δ-Ni2Si(100) slab in which one Si atom 3.1 Å below the Ni-terminated surface is replaced by Hf, lattice constants ordered b < a < c by BEEF-vdW on rescaled rev-vdW-DF2 geometries (remark: the same calculation in rev-vdW-DF2 missed its lab check on pure metals; the clean slab may be magnetic; metastable, as a structure with a displaced host atom lies lower) => E_f(Hf_Si) with respect to solid Hf and Si 0.91 eV
L12 Al3Zr(111) with a flat, clean surface, cell cross-section parallel to the surface: 116 Å² by LAK + Boltzmann transport (remark: the same calculation in r2SCAN missed its lab check on pure metals) => fraction of drift momentum lost in surface scattering, 1 - p (0 if specular) 0.489, thickness-normalized surface resistivity contribution, Δρ·t per surface, thick film 8.60 μΩ cm nm, surface diffuseness 1 − p of the unrelaxed structure (0 = fully specular) 0.505, surface-scattering contribution to the resistivity–thickness product per surface, thick-film limit, for fully diffuse scattering (p = 0) 17.58 μΩ cm nm
3C-SiC (F-43m), C-site Mg (Mg_C) by DD-RSH-CAM (remark: this charge state isn't settled) => shortest Mg–C separation, defect charge 0 2.10 angstrom, Δr(Mg) from the lattice site, q = 0 1.34 angstrom
AlN (wurtzite), Zn content 6.25% and Mo content 2.08% of cation sites, stress-free, Al44Zn3MoN48 SQS supercell, one configuration, monodomain by hybrid DFT (HSE06) (remark: the same calculation in r2SCAN+rVV10 missed its lab check) => piezoelectric coefficient d33 5.8 pm/V, piezoelectric coefficient d31 -2.3 pm/V, piezoelectric coefficient d15 -2.6 pm/V, d33,f with in-plane substrate clamping, along c 4.36 pm/V